orthorhombic SrCO3 (Ama2)
functional: mBJ
remark: doubtful
hole eff. mass (directional harmonic avg.): 3.617 m_0

Ga3BP4 (R3m)
functional: WC
hole eff. mass (directional harmonic avg.): 0.233 m_0

BaSr2Mg6N6 (P-31m)
functional: r2SCAN
hole eff. mass (directional harmonic avg.): 0.538 m_0
ω_max(Γ) of the simulation cell: 524.1 cm⁻¹
ΔH_mix relative to SrMg2N2 (P-3m1) and BaMg2N2 (P-3m1): 11.45 meV atom⁻¹

orthorhombic HgAg2GeS2Se2 (Fmm2)
functional: mBJ
remark: doubtful
hole eff. mass (directional harmonic avg.): 0.906 m_0

rhombohedral BiNa2RbBr6 (R3)
functional: PBEsol
hole eff. mass (directional harmonic avg.): 2.760 m_0
GH: 4.80 GPa
E_VRH: 12.93 GPa
c11: 20.50 GPa
c12: 12.66 GPa

rhombohedral Al2Zn3S5Se (R3)
functional: r²SCAN+D3(BJ)
hole eff. mass (directional harmonic avg.): 1.239 m_0

tetragonal Na4Cs4Po3Te (I4mm)
functional: SCAN+rVV10
hole eff. mass (directional harmonic avg.): 0.859 m_0

rhombohedral AlGa2In2P5 (R3m)
functional: PBEsol
hole eff. mass (directional harmonic avg.): 0.213 m_0
GH: 40.87 GPa
E_VRH: 104.0 GPa
c11: 136.7 GPa
c12: 48.00 GPa

trigonal RhKS2 (P-3m1)
functional: vdW-DF-cx
hole eff. mass (directional harmonic avg.): 1.294 m_0

trigonal PtSn2Se6 (P-31m)
functional: MN15-L
hole eff. mass (directional harmonic avg.): 0.443 m_0

orthorhombic LuLaSe3 (Pnma)
functional: PBEsol
hole eff. mass (directional harmonic avg.): 0.359 m_0
GH: 27.64 GPa
E_VRH: 72.00 GPa
ν (Hill average): 0.302
speed of sound (longitudinal, polycrystalline): 3.752 km s⁻¹

tetragonal BiLi3S4 (I-42m)
functional: r²SCAN+SOC
hole eff. mass (directional harmonic avg.): 0.667 m_0

SrAgPO4 (I-4)
functional: PBEsol
hole eff. mass (directional harmonic avg.): 6.233 m_0
c11: 81.60 GPa
c12: 60.57 GPa
c13: 52.28 GPa
c33: 48.68 GPa

Ba2AgAs (R-3m)
functional: r2SCAN
hole eff. mass (directional harmonic avg.): 1.574 m_0
GH: 12.31 GPa
E_VRH: 31.12 GPa
c11: 43.23 GPa
c12: 13.41 GPa

monoclinic PbRbSbBr4Cl2 (C2)
functional: PBEsol
remark: doubtful
hole eff. mass (directional harmonic avg.): 3.206 m_0

AgCuAl2S4 (I-42m)
functional: r²SCAN+rVV10
hole eff. mass (directional harmonic avg.): 0.689 m_0

tetragonal AlGa2BAs4 (P-42m)
functional: SCAN+rVV10
hole eff. mass (directional harmonic avg.): 0.181 m_0

monoclinic SnIn2I4 (C2/m)
functional: MS-B86bl
hole eff. mass (directional harmonic avg.): 0.670 m_0

trigonal Pb2Mg2SSe3 (P3m1)
functional: mTASK
hole eff. mass (directional harmonic avg.): 1.431 m_0

monoclinic GaAgTe2O8 (C2/m)
functional: r2SCAN
remark: doubtful
hole eff. mass (directional harmonic avg.): 3.777 m_0

orthorhombic SiGe2S6 (Fdd2)
functional: PBEsol
remark: doubtful
hole eff. mass (directional harmonic avg.): 2.778 m_0

trigonal B2Al2P3As (P3m1)
functional: MN12-L
hole eff. mass (directional harmonic avg.): 0.377 m_0

monoclinic Ca6S5Se (C2/m)
functional: LAK
hole eff. mass (directional harmonic avg.): 0.548 m_0

tetragonal AgKPo (P4/nmm)
functional: r2SCAN
hole eff. mass (directional harmonic avg.): 0.221 m_0